compound	symmetry	functional	volume [Å³ per atom]
LuOF	Pca21	DFT-r2SCAN	12.9
Co4 Mn1 Sc1	F-43m	DFT-r2SCAN	13.0